DFT results

Q: What does GW (G₀W₀@PBEsol) give for A15 V3Au in #223?
A: The density of states within about 0.2 eV of the Fermi level is 1.666 states/eV per atom.

Q: What does LDA+U+SOC give for LaNi4Sn in Cmmm?
A: The density of states within about 0.2 eV of the Fermi level is 0.749 states/eV per atom.

Q: What does rSCAN give for tetragonal BaNiGe in #129?
A: The density of states within about 0.2 eV of the Fermi level is 0.700 states/eV per atom.

Task: estimate the LDA result for trigonal HfWS2Te2 in #156.
Answer: density of states within about 0.2 eV of the Fermi level 0.324 states/eV per atom